First-principles data

Li4Mn3NiO8 (No. 166) by GGA-PBEsol (remark: not the ground state; doubtful) → net magnetic moment 0.56 μB/atom
Ag3Bi2SbSe6 (No. 164), applied [1-100]–[0001] shear of +1.2% by r²SCAN → computed smallest direct gap 0.744 eV
RbLiTaNbO6 (No. 160) by MACE-MPA-0 (machine-learned potential) (remark: without LO-TO splitting) → highest zone-center phonon frequency 870 cm-1
CdZn5S6 (No. 156), +3% (0001) biaxial strain, out-of-plane dimension fixed by GGA-PBEsol → mean distance to the nearest neighbour 2.367 Å, shortest distance from Zn to its first shell of neighbours 2.344 Å, longest distance from Zn to its first shell of neighbours 2.392 Å